Calculations on an O atom (bonded to 2 Zn at 1.92 to 2.20 Å and 2 In at 2.19 Å; 2.5 Å from the defect's centre; 3.2 Å into the amorphous In3GaZn2O8 from the interface) at an O vacancy (charge +2; 5.2 Å into the amorphous In3GaZn2O8 from the interface) in a stack of a-Al₂O₃-coated a-In₃GaZn₂O₈ with PBEsol ΔSCF on HSE06 geometries (remark: atoms' shifts narrowly missed their lab check; one small model of the interface; includes a wider rearrangement of the stack) yield an E_B − ⟨E_B⟩ for O 1s (average taken inside the amorphous In₃GaZn₂O₈ without the defect) of 0.46 eV, an initial-state contribution to the O 1s core-level shift relative to the mean line position inside defect-free amorphous In₃GaZn₂O₈ of 0.58 eV and a final-state relaxation component of the oxygen 1s photoemission shift from the average line inside the amorphous In₃GaZn₂O₈ before the defect is introduced of -0.12 eV. With DD-PBE0 on HSE06 geometries, we obtain for the (F_O + Sr_La) complex in A-type lanthanum oxide (charge +1, spin 1/2, on the O site with 6 La at a mean 2.73 Å, about C1 symmetry, nucleus: F with 5 La at 2.79 to 2.83 Å, 1 Sr at 2.82 Å and 6 O at 3.05 to 3.18 Å, part of the defect, 3.98 Å from the atom with the most spin) (remark: a lower, rearranged state exists) a ¹⁹F isotropic hyperfine interaction A_iso of -0.62 MHz, an anisotropic hf coupling A_aniso of ¹⁹F (A∥ = A_iso + 2A_aniso) of 0.84 MHz and a Voronoi spin population of the atom of 0.000 electrons. Calculations on the reaction SiH3Cl* → SiH2Cl* + H* on Si-terminated MnP-type RhSi(011) (axes b < a < c) precovered with 10.1 F per nm² (1.58 nm² cell) with rev-vdW-DF2 (remark: this method missed its lab check on clean surfaces' barriers; the surface itself rearranges; the layer rearranges into a lower form than its reference; an adsorbed state may be short-lived; the layer has a lower arrangement that the search missed; the saddle has no imaginary mode on a rigid slab; counts from the reactant's rearranged layer; may include a further rebuilding of the surface; the saddle is mainly another motion than the bond's breaking) yield an E_a from the adsorbed reactant of 0.06 eV. Calculations on SiH2Cl2 adsorbed on Si-terminated C54-TiSi2(111) precovered with 15.4 F per nm² (1.36 nm² cell) with RPBE//rev-vdW-DF2 (remark: the same calculation in rev-vdW-DF2 missed its lab check on clean surfaces; the surface itself rearranges; the layer rearranges into a lower form than its reference; an adsorbed state may be short-lived; may include a further rebuilding of the surface; it binds differently on the clean surface) yield a ΔE_ads relative to the clean surface (positive = weaker adsorption) of -0.17 eV. With HSE06 on r2SCAN+rVV10 geometries, we obtain for Pca2_1 ZrO₂:(Al,Si) with 6.25% Al and 3.12% Si on the cation sublattice and 1.56% charge-compensating V_O on the O sublattice (stress-free, one quasi-random Zr29Al2SiO63 cell, uniform polarization reversal with oxygen crossing the cation planes, through Pbcm) (remark: the polar phase is strongly distorted) a calculated band gap (at the transition state) of 5.10 eV. Calculations on an N dangling bond bonded to three Ga, close to the interface of SiO₂ on polar Al₀.₂₅Ga₀.₇₅N faces (0.9 Å into the Al0.25Ga0.75N from interface 2, the N face, (000-1), of Al0.25Ga0.75N against SiO2, total charge 0, reaction: N-H + H′2 → N-H′ + HH′) with r2SCAN+rVV10 + transition-state theory with a kT/h prefactor (remark: one path at one site in one model; not checked against measurements) yield a log10 of the ZPE-corrected forward rate constant in s⁻¹ at 125 °C of -18.6, a log10 of the ZPE-corrected forward rate constant in s⁻¹ at 400 °C of -5.5, a log10 of the ZPE-corrected reverse rate constant in s⁻¹ at 125 °C of -18.6 and a log10 of the ZPE-corrected reverse rate constant in s⁻¹ at 400 °C of -5.5. With rev-vdW-DF2, we obtain for an adlayer of hfac on Al/Cu-terminated θ-CuAl2(101) (1.88 nm² cell, hfac: hexafluoroacetylacetonate) (remark: not checked against measurements; at best metastable in rev-vdW-DF2) an E_form per adsorbate (average), coverage 3.2 nm⁻², gas-phase references H₂O, CH₄, HF and H₂ of 8.34 eV. With DD-PBE0 on HSE06 geometries, we obtain for the Nb_Ga defect in wurtzite gallium nitride (P6₃mc, #186) (charge 0, spin 1, about C3v symmetry, nucleus: Ga with 4 N at 1.93 to 1.95 Å, 3.24 Å from the atom with the most spin, mean of 6 alike) a ⁶⁹Ga quadrupolar coupling constant C_Q of -4.24 MHz and a Voronoi spin population of the atom of 0.012 electrons. Calculations on a Si atom (in CH3Cl2Si; bonded to C and 2 Cl, and to O of the surface) of reacted SiMeCl3 (split into CH3Cl2Si (on Hf and O) and Cl (on Hf)) on bare m-HfO₂(1̄11) surface (coverage 0.76 per nm²) with HSE06 ΔSCF on r2SCAN+rVV10 geometries (remark: its lab check passed, but had no case like this; other products may be lower) yield a Si 2p3/2 binding energy (referenced to the vacuum level of the adsorbate-free surface, calibrated to one measured line) of 108.36 eV. Calculations on the Ba_Zr defect in monoclinic zirconia (P2₁/c, #14) (net spin 1 μB at charge -1 and 0 μB at charge -2) with hybrid DFT (HSE06) (remark: one charge is never the lowest (negative U); such values missed their lab check) yield an emission FWHM at 0 K for electron capture in charge state -1 of 0.59 eV. With DFT (r2SCAN), we obtain for an O atom (bonded to 2 In, 1 Ga and 1 Zn; 2.77 Å from the defect) at an O vacancy (charge 0; the missing O was bonded to 2 In, 1 Ga and 1 Zn; nearest metals Ga at 1.5 Å, In at 2.1 Å, In at 2.6 Å, Zn at 2.9 Å and Zn at 3.0 Å) in amorphous In-Ga-Zn oxide (In:Ga:Zn = 3:2:1) (remark: not checked against measurements; a learned potential made the glass; with the core hole its sign may differ) an initial-state O 1s binding energy relative to the average for oxygen in the defect-free film of 0.12 eV and an initial-state ΔBE(O 1s) vs. the same atom without the defect of 0.09 eV. With optB86b-vdW on r2SCAN geometries, we obtain for vacancy-mediated migration of lanthanum in hexagonal NbB₂ (niobium diboride) (P6/mmm, #191) (on Nb's site, paired with a vacancy of Nb) (remark: not checked against measurements) a binding energy of the solute–vacancy pair (positive values mean binding) of 0.02 eV. Calculations on gaseous Cr(CO)5(N2) (name: pentacarbonyl(dinitrogen)chromium) with r2SCAN-D4//ωB97X-D3(BJ) yield a VIE of 8.52 eV. With rev-vdW-DF2, we obtain for an ordered monolayer of the alcohol C10H5F17O (R-OH → RO* + ½ H2, R = 1H,1H,2H,2H-perfluorodecyl) on (100) face of bare copper (2.63 molecules per nm², 1 per cell) a number of gauche defects in the tails of 0 per cell, a mean number of surface anchoring bonds of 4 per molecule and a mean d(O_mol–Cu_surf) of 2.17 Å. Calculations on the band of the C-H stretch of CH bonded to two C (2 modes per cell) at the reacting site after the step Si-H* + Ir(acac)3 → Si-Ir(acac)2* + Hacac on Si(100)-(2×1), with one H on each dimer atom (1.2 nm² cell) with r2SCAN+rVV10 (remark: the product may have lower forms) yield an average length of the bonds undergoing the stretching vibration of 1.083 Å and a bond-projected interatomic force constant in Cartesian coordinates of 32.5 eV/Å². Calculations on t-ZrO₂:Sc (P42/nmc) with 12.5% Sc on the cation sublattice and 3.12% charge-compensating V_O on the O sublattice (clamped to the polar phase's (111) plane at -2% biaxial strain, in its own lowest orientation, one quasi-random Zr28Sc4O62 cell) with HSE06 on r2SCAN+rVV10 geometries (remark: the same calculation in r2SCAN+rVV10 missed its lab check) yield an energy relative to the antipolar Pbca film of -30.3 meV per formula unit.